DFT results

At the DFT-r2SCAN level, rhombohedral VPbO2 (R-3m) (uniaxial [11-20] strain of -1%) shows a volume of 14.6 Å³/atom. At the r²SCAN+SOC level, trigonal Pt3Ag2 (P-3m1) shows a volume of 15.9 Å³/atom. At the DFT-PBEsol level, monoclinic MgSiPAs (Cc) (remark: doubtful) shows a mean electronic relative permittivity of 9.590 and a long-wavelength refractive index (mean over directions) of 3.097. At the PET-MAD-S 1.6+D3(BJ) (machine-learned potential) level, cubic CsRbAuI (F-43m) shows a volume of 40.9 Å³/atom. At the DFT-r2SCAN level, orthorhombic Zr3Pd2PtZn3In3 (Imm2) shows a formation energy of -0.56 eV/atom. At the GFN1-xTB (tight binding) level, cubic BeTe (F-43m) (+1.12% shear deformation between [110] and [001]) shows an energy relative to the unstrained cell of 0.621 meV/atom and a shear stress of 0.839 GPa. According to DFT-r2SCAN, monoclinic ordered Cd0.25Hg0.25Zn0.5Te0.5Se0.5 (P2) has a hole mass (harmonic mean over directions) of 0.166 m_e, a highest zone-centre vibration of the computed cell of 189.2 cm⁻¹ and an energy of mixing from CdHgZn2Se4 and CdHgZn2Te4 in the P-42m structure of 17.14 meV/atom. At the DFT (LDA) level, Li5BrI4 (I4/mmm) shows an electron effective mass of 0.30 m_e. According to DFT-r2SCAN, hexagonal MoTaC2 (P6_3/mmc) (at the lattice parameters of MoVC2) has a density of states within about 0.2 eV of the Fermi level of 0.430 states/eV per atom. According to DFT-r2SCAN, La2Ag3AuSi4 (C222) (at 3 GPa) has a density of states within about 0.2 eV of the Fermi level of 0.233 states/eV per atom. According to DFT (LDA), cubic ordered Mg0.25Hg0.75Te (P-43m) has a volume of 33.3 Å³/atom. According to PET-MAD-S 1.6 (machine-learned potential), orthorhombic Li3Sc3Ag3Al2Ga (Imm2) (+1% (001) biaxial strain) (remark: without LO-TO splitting) has a highest zone-center phonon of 385 cm-1.